Calculated properties

Formula & System & Theory & Remark & Result \\
\hline
an isolated pair of neutral Ar and Tl atoms & lowest electronic state found, relative to the separate atoms & scalar-relativistic Hartree-Fock & not checked against measurements & pair potential V(r) at r = 0.3 Å 8457.9 eV; pair potential V(r) at r = 0.35 Å 5712.0 eV; pair potential V(r) at r = 0.4 Å 3968.7 eV; pair potential V(r) at r = 0.45 Å 2823.3 eV; pair potential V(r) at r = 0.5 Å 2060.9 eV; pair potential V(r) at r = 0.6 Å 1176.5 eV \\
single gas-phase pair of neutral Cs and Pb atoms & lowest electronic state found, relative to the separate atoms & scalar-relativistic MP2 & not checked against measurements; lacks spin-orbit coupling, which matters here & pair potential V(r) at r = 2 Å 10.35 eV; pair potential V(r) at r = 2.2 Å 5.040 eV; pair potential V(r) at r = 2.4 Å 2.294 eV; pair potential V(r) at r = 2.6 Å 0.809 eV; pair potential V(r) at r = 2.8 Å -0.324 eV; pair potential V(r) at r = 3 Å -0.953 eV \\
single gas-phase pair of neutral Cr and Se atoms & lowest electronic state found, relative to the separate atoms & scalar-relativistic LDA & not checked against measurements & pair potential V(r) at r = 0.6 Å 740.0 eV; pair potential V(r) at r = 0.7 Å 447.7 eV; pair potential V(r) at r = 0.8 Å 276.8 eV; pair potential V(r) at r = 0.9 Å 170.9 eV; pair potential V(r) at r = 1 Å 105.4 eV; pair potential V(r) at r = 1.1 Å 66.04 eV \\
an isolated pair of neutral Ar and Ru atoms & lowest electronic state found, relative to the separate atoms & scalar-relativistic LDA & not checked against measurements & pair potential V(r) at r = 1.2 Å 44.89 eV; pair potential V(r) at r = 1.3 Å 29.04 eV; pair potential V(r) at r = 1.4 Å 18.78 eV; pair potential V(r) at r = 1.5 Å 12.06 eV; pair potential V(r) at r = 1.6 Å 7.599 eV; pair potential V(r) at r = 1.8 Å 2.648 eV \\
single gas-phase pair of neutral Hf and Ir atoms & lowest electronic state found, relative to the separate atoms & scalar-relativistic PBE0 & not checked against measurements & pair potential V(r) at r = 1 Å 270.8 eV \\
single gas-phase pair of neutral Kr and I atoms & lowest electronic state found, relative to the separate atoms & scalar-relativistic Hartree-Fock & not checked against measurements & pair potential V(r) at r = 3.5 Å 0.110 eV \\
single gas-phase pair of neutral Ba and W atoms & lowest electronic state found, relative to the separate atoms & scalar-relativistic PBE0 & not checked against measurements; lacks spin-orbit coupling, which matters here & pair potential V(r) at r = 1.2 Å 133.7 eV; pair potential V(r) at r = 1.3 Å 87.46 eV; pair potential V(r) at r = 1.4 Å 57.35 eV; pair potential V(r) at r = 1.5 Å 37.09 eV; pair potential V(r) at r = 1.6 Å 23.46 eV; pair potential V(r) at r = 1.8 Å 8.648 eV \\
single gas-phase pair of neutral He and Lu atoms & lowest electronic state found, relative to the separate atoms & scalar-relativistic PBE0 & not checked against measurements & pair potential V(r) at r = 0.8 Å 52.06 eV; pair potential V(r) at r = 0.9 Å 34.19 eV; pair potential V(r) at r = 1 Å 22.80 eV; pair potential V(r) at r = 1.1 Å 15.25 eV; pair potential V(r) at r = 1.2 Å 10.17 eV; pair potential V(r) at r = 1.3 Å 6.762 eV \\